Computed values

- MnCo₄Tl₂In (Pmmm, No. 47): DFT-PBEsol E_f 0.37 eV atom⁻¹
- K₄Pt₂S₂TeSe (Cm, No. 8): PET-OMAD-S (machine-learned potential) volume per atom 26.4 Å³ per atom
- Cs₂SrH₄ (I4/mmm, No. 139), at the lattice parameters of Cs₂CaH₄: hybrid DFT (HSE06) calculated VBM–CBM gap 3.77 eV
- LiSi₂P₃ (Imm2, No. 44): optB86b-vdW volume per atom 19.0 Å³ per atom
- PdCo₈ (I4/mmm, No. 139), (001) biaxial strain, ε = +1%: SevenNet-0 (machine-learned potential) energy difference ΔE with respect to the unstrained lattice 1.177 meV atom⁻¹, average in-plane normal stress (+ tensile, − compressive) 1.613 GPa
- Sr₂SbH (P4/nmm, No. 129): TASK calculated Eg^dir 2.178 eV
- Hf4GeSn3 (P-43m), on the lattice of Pb4GeSn3: hybrid DFT (HSE06) calculated Eg^dir 0.572 eV
- Ba₄Tl₃InBiAs₃ (Cm, No. 8): MACE-MPA-0+D3(BJ) (machine-learned potential) bulk modulus K 33 GPa
- BaSnF₆ (barium hexafluorostannate) (Fm3̄m, No. 225), (001) biaxial strain, ε = -0.8%: DFT-PBEsol total (electronic + ionic) dielectric constant 4.9
- Rb₄Br₂IClF₄ (Amm2, No. 38): SevenNet-l3i5 (machine-learned potential) bulk modulus K 15 GPa
- TiNbN₂ (Pmm2, No. 25): WC (remark: doubtful: it includes the strain energy of another functional's geometry) E_f -1.42 eV atom⁻¹
- Al₃VO₄Cl₄ (Fmm2, No. 42), at the lattice parameters of Sc₃VO₄Cl₄: rev-vdW-DF2+U maximum local spin moment 1.928 μ_B
- MoPt₂Au₂ (P3̄m1, No. 164): OFR2 volume per atom 16.0 Å³ per atom
- Pb₄Ge₂SeTe₅ (P3m1, No. 156): DFT (r2SCAN) average electron effective mass 0.20 m₀
- PdNi2Sn4 (R-3m), at 16 GPa: HSE12 calculated VBM–CBM gap 0.00 eV
- Ga₂Al₅As₅P₂ (R3m, No. 160): DFT-PBEsol (remark: without LO-TO splitting) highest-frequency Γ mode without LO–TO splitting 439 cm^-1